Calculated properties

With r²SCAN, we obtain for a neutral tin interstitial in CdSnSe2 (cadmium tin selenide) (No. 2) (simulation box of 24 atoms) a maximum host-atom displacement of 0.619 angstrom.